Simulation summary

## reaction Co(CH3CH(CH2)CH3)(tmeda)Cl* → Co(tmeda)Cl* + CH3CH(CH2)CH3* on Al/Co-terminated CoAl(110), tmeda: tetramethylethylenediamine
optB88-vdW//rev-vdW-DF2 results
remark: this method puts whole depositions too far uphill; a bond is so stretched that an adsorbate may be little more than its pieces
ΔE of reaction with adsorbates at infinite separation: -0.60 eV

## reaction SiCl* + H* → HCl* + Si* on Si-terminated hexagonal MoSi2(10-11)
optB88-vdW//rev-vdW-DF2 results
remark: not checked against measurements
ΔE of reaction with adsorbates at infinite separation: 1.31 eV

## the reaction Al(CH3)Br* → AlBr* + CH3* on Mo(110)
rev-vdW-DF2 results
remark: this method puts whole depositions too far uphill; a bond is so stretched that an adsorbate may be little more than its pieces
ΔE of reaction with adsorbates at infinite separation: 0.12 eV

## the reaction CH2NH2* → CHNH2* + H* on Ir(111)
RPBE//rev-vdW-DF2 results
remark: not checked against measurements
ΔE of reaction with adsorbates at infinite separation: -0.04 eV

## β-Si3N4(0001) with 6.0 Si-H and 6.0 NH per nm², reaction N-H* + HfCl4 → N-HfCl3* + HCl, 1.50 nm² cell
r²SCAN+rVV10 results
remark: not checked against measurements; the gaseous product is hardly bound there
adsorbed-product state energy with respect to the isolated reactants: 0.78 eV

## reaction N2* → 2 N* on Mo/N-terminated β-Mo2N(001)
rev-vdW-DF2 results
remark: not checked against measurements
ΔE of reaction with adsorbates at infinite separation: -1.16 eV

## reaction RuO(PhEt)* → Ru(PhEt)* + O* on Ru(0001), PhEt: ethylbenzene
optB88-vdW//rev-vdW-DF2 results
remark: this method puts whole depositions too far uphill
ΔE of reaction with adsorbates at infinite separation: -0.57 eV

## reaction Ni(CO)* → Ni* + CO* on Ni/Si-terminated NiSi(111) precovered with 13.0 Si per nm², 1.16 nm² cell
RPBE//rev-vdW-DF2 results
remark: this method puts whole depositions too far uphill
ΔE of reaction with adsorbates at infinite separation: 1.14 eV

## iodine transfer from adsorbed SiI2CH3 to the Si-terminated TiSi(210) surface (b < c < a setting) to form adsorbed SiICH3
optB88-vdW//rev-vdW-DF2 results
remark: not checked against measurements
ΔE of reaction with adsorbates at infinite separation: 0.06 eV

## a-HfO2 (6.7 OH/nm²), reaction O-H* + HfCp(NMe2)3 → O-Hf(C5H5)(NMe2)2* + HNMe2 (HfCp(NMe2)3 = (cyclopentadienyl)tris(dimethylamido)hafnium) at a full inhibitor layer of trichloro(propyl)silane (bound by Si(nPr)Cl3 + H* → SiC3H7Cl2* + HCl; 2.5 per nm²), 1.19 nm² cell
ωB97M-V//r²SCAN+rVV10 results
remark: not checked against measurements; a spectator ligand has slipped on or left its metal; one patch of a glass that a learned potential made
adsorbed-product state energy with respect to the isolated reactants: 0.99 eV

## reaction Al(N(CH3)2)* → Al* + N(CH3)2* on Al/Ni-terminated NiAl(110)
optB88-vdW//rev-vdW-DF2 results
remark: this method puts whole depositions too far uphill
ΔE of reaction with adsorbates at infinite separation: 0.96 eV

## transfer of the CH3C(O)CHC(CH2)O ligand from adsorbed Co(CH3C(O)CHC(CH2)O) to the Co(0001) surface, giving Co* and CH3C(O)CHC(CH2)O*
r²SCAN+rVV10//rev-vdW-DF2 results
remark: this method puts whole depositions too far uphill
ΔE of reaction with adsorbates at infinite separation: 0.38 eV